Simulation summary

4H-SiC [P6$_3$mc], Ti$_{C}$, 4H, h-site C, charge +1, 1 unpaired electron, Ti relaxed away from the site, interstitial-plus-vacancy-like / HSE06 (remark: from a small supercell, whose images affect the defect strongly) / distance r(Ti–C) to the 3rd–4th nearest C (counting atoms neighbouring Ti or its initial position) 2.42 Å / k$_{stretch}$(Ti–C) for the 3rd–4th closest C to Ti among those adjacent to it or to its initial site 2.2 eV/Å² / Ti–Si distance (4th to 5th nearest Si among the neighbors of Ti and of its initial site) 2.46 Å / Ti–Si stretching force constant for the 4th to 5th nearest Si among the neighbors of Ti and of its initial site 7.2 eV/Å² / Ti–Si distance (6th nearest Si among the neighbors of Ti and of its original site) 3.09 Å / longitudinal spring constant between titanium and its 6th nearest silicon atom among the neighbors of its relaxed and initial positions -1.0 eV/Å²